Computed values

[r2SCAN+U] Mg6MnO8 [Fm-3m]: net spin moment = 0.00 μB per atom
[DFT-r2SCAN] SiTeO5 [C2/c]: net spin moment = 0.00 μB per atom